* BeCdSe₂ (No. 122), magnesium at the beryllium position (MgBe), 1 of 8 replaced: SCAN0 theoretical widest DOS gap near the Fermi level EF 3.586 eV, theoretical energy gap between occupied and unoccupied states 3.586 eV
* Ag₃Cu₄ (No. 146): GGA-PBEsol bulk elastic modulus 140 GPa
* chalcopyrite P₂SnZn (No. 122), scandium at the zinc position (ScZn), 1 of 10 replaced: MACE-MPA-0+D3(BJ) (machine-learned potential) energy of substitution -0.9 eV
* Al8NP7 (P-4m2), neutral P interstitial, 64-atom cell, from the pure elements: GGA-PBEsol (remark: doubtful) formation energy 2.6 eV
* BiC₂GeTi₄ (No. 187): PET-OMat-S (machine-learned potential) (remark: without LO-TO splitting) maximum zone-center phonon frequency (no LO-TO splitting) 597 1/cm
* Ag₄GeSb₃Te₈ (No. 166): GGA-PBEsol N(E) within ~0.4 eV of EF 0.326 states/eV per atom, GH 23.14 GPa, E_Hill 61.80 GPa, C11 95.21 GPa, C12 42.64 GPa, C13 52.43 GPa
* AuMn₄N₂Ni (No. 187), (112̄0) surface plane, d_slab = 4.2 Å: HSEsol net magnetization 2.0 μB/atom
* Cl₂FrK (No. 166), sodium at the potassium position (NaK), 1 of 7 replaced: DD-RSH-CAM theoretical widest DOS gap near the Fermi level EF 8.110 eV, theoretical energy gap between occupied and unoccupied states 8.110 eV